Calculated properties

r2SCAN run on Ba₂Rh₃Ir₂B₄ in Fmmm finished: volume-normalized absorption cross section of a small nanosphere in water (400–700 nm) = 16 μm²/μm³, volume-normalized absorption cross section of a small nanosphere in water (700–1350 nm) = 5.3 μm²/μm³
r2SCAN run on Ni2PtAu in P4/nmm finished: imaginary part of the interband dielectric function at 0.5 eV = 110, imaginary part of the interband dielectric function at 0.75 eV = 57, imaginary part of the interband dielectric function at 1 eV = 39, imaginary part of the interband dielectric function at 1.25 eV = 30, imaginary part of the interband dielectric function at 1.5 eV = 24, imaginary part of the interband dielectric function at 2 eV = 17
HSE06 run on La₃TcO₇ in Cmcm finished: calculated minimum direct band gap = 1.67 eV
r2SCAN+rVV10 run on C₁₁H₁₀ClN₃O in P1̄ finished: me* = 5.40 m0